First-principles data

KSeH (space group P21/m) by r2SCAN+rVV10 → potassium electric field gradient (V_zz) 0.26 ×10²¹ V/m², EFG asymmetry (K) 0.19, K quadrupolar coupling magnitude 0.378 MHz, highest ν_NQR(K) 0.190 MHz, hydrogen electric field gradient (V_zz) 1.76 ×10²¹ V/m², EFG asymmetry (H) 0.01